Calculated properties

crystal, symmetry, case, measured, method, remark, static dielectric constant
HfTi₂GeC₄, "P3m1, No. 156", -, -, DFT (PBEsol), doubtful, 28.3
LaZrPO₆, "P312, No. 149", -, -, DFT (r2SCAN), -, 22.0
sodium lithium indium oxide Na₂Li₃InO₄, "C2, No. 5", -, -, DFT (r2SCAN), -, 8.1
CuBC4N4, P-43m, -2.4% biaxial strain in the (001) plane, -, DFT (r2SCAN), -, 3.3
Ca4BiTeSBr, I-4m2, -, -, DFT (r2SCAN), -, 20.1
indium gallium aluminum phosphide In₂Ga₂AlP₅, "Imm2, No. 44", -, -, DFT (r2SCAN), -, 11.6
calcium scandium gallium oxide Ca₄Sc₂Ga₄O₁₃, "I-42m, No. 121", -, -, DFT (r2SCAN), -, 6.9
lanthanum lutetium oxide LaLuO₃, "Pnma, No. 62", +2% uniaxial deformation along [100], "unstrained LaLuO3 (perovskite, Pnma): static permittivity 22 (single crystal)", DFT (r2SCAN), -, 32.5